First-principles data

Compound & Case & Functional & Remark & ⁷¹Ga C_Q [MHz] \\
\hline
Ga-Zn-O in the amorphous phase (Ga:Zn at. ratio 1:5) & Ga atom (bonded to 4 O; 3.48 Å from the defect) at interstitial H (charge -1; as H on metal; nearest metals Zn at 1.6 Å, Zn at 1.8 Å, Zn at 1.9 Å, Zn at 3.3 Å and Zn at 3.4 Å) & HSE06 on r²SCAN geometries & such values missed their lab check; a learned potential made the glass; usually not the lowest form at this charge; the sign means little, as η is near 1 & -13.6 \\
InGaZnO4 (amorphous, low density, 5.53 g/cm³) & Ga atom (bonded to 5 O at 1.86 to 2.23 Å), defect-free, quenched sample 2 & LAK on r²SCAN geometries & such values missed their lab check; a learned potential made the glass; the sign means little, as η is near 1 & -14.5 \\
amorphous In-Ga-Zn-O (In:Ga:Zn = 1:3:2) & Ga atom (bonded to 4 O; 3.34 Å from the defect) at interstitial H (charge +1; as a hydroxyl; nearest metals Zn at 2.5 Å, In at 2.7 Å, Zn at 2.8 Å, Ga at 3.0 Å and Zn at 3.0 Å) & HSE06 on r²SCAN geometries & such values missed their lab check; a learned potential made the glass & 25.5 \\
amorphous In-Ga-Zn-O (In:Ga:Zn = 4:2:3) & Ga atom (bonded to 4 O at 1.79 to 1.87 Å), defect-free, quenched sample 4 & r²SCAN with semicore states & such values missed their lab check; a learned potential made the glass & 17.8 \\